According to GGA-PBEsol, the Li_Cu defect (next to 8 Al and 3 Co) in CoNiCu2Al6 (P3m1) (1-in-6 replacement) has a DOS near E_F (about ±0.4 eV) of 0.243 states/eV per atom. At the LDA (VWN) level, WMo2 (P-3m1) shows a DOS near E_F (about ±0.4 eV) of 0.620 states/eV per atom. According to r²SCAN, the neutral H_i defect in TaGe2 (tantalum digermanide) (P3212) (27 atoms per supercell) has a DOS near E_F (about ±0.4 eV) of 0.287 states/eV per atom. At the r²SCAN level, the neutral Al_Ir defect (site 3 of 3) in Ir5CoAl6 (Cmmm) (36 atoms per supercell) shows a DOS near E_F (about ±0.4 eV) of 0.230 states/eV per atom, a spin polarisation near the Fermi level of 28.83 %, a net spin magnetisation per cell of 2.79 μ_B and a maximum site-projected spin moment of 1.222 μ_B. At the GGA-PBE level, the Ba_La defect in LaIrSi3 (I4mm) (1-in-5 replacement) shows a DOS near E_F (about ±0.4 eV) of 0.316 states/eV per atom. At the GGA-PBEsol level, WCrPN (P3m1) (remark: doubtful) shows a DOS near E_F (about ±0.4 eV) of 0.676 states/eV per atom. At the GGA-PBEsol level, Fe6AsP2 (P-6) shows a DOS near E_F (about ±0.4 eV) of 1.007 states/eV per atom, a spin polarisation near the Fermi level of -63.72 % and a maximum site-projected spin moment of 2.142 μ_B. At the r²SCAN level, Zr2CrB2 (P4/mbm) (remark: not the ground state) shows a DOS near E_F (about ±0.4 eV) of 0.577 states/eV per atom, a spin polarisation near the Fermi level of -57.16 % and a maximum site-projected spin moment of 1.941 μ_B. At the GGA-PBEsol level, the neutral V_Cu defect in ThCu2Si2 (I4/mmm) (25 atoms per supercell) shows a DOS near E_F (about ±0.4 eV) of 0.308 states/eV per atom. At the r²SCAN level, Pb2Si2Ge3C (Fmm2) shows a DOS near E_F (about ±0.4 eV) of 0.311 states/eV per atom. At the GGA-PBEsol level, the neutral Zr_Mo defect in ZrMoN2 (P-6m2) (36 atoms per supercell) shows a DOS near E_F (about ±0.4 eV) of 0.249 states/eV per atom. At the GGA-PBEsol level, NiAs-type chromium monotelluride shows a DOS near E_F (about ±0.4 eV) of 0.685 states/eV per atom, a spin polarisation near the Fermi level of 32.27 % and a maximum site-projected spin moment of 3.188 μ_B. Experimentally, CrTe (P63/mmc) has an ordered moment of 2.45 μB (NiAs type, for Cr).